DFT results

At the HSE06 level, the (001) surface of TlI (Fm-3m) (14.2 Å film) shows a calculated min. direct gap of 3.234 eV. In the lab, bulk TlI (Cmcm) shows a band gap of 2.8 eV.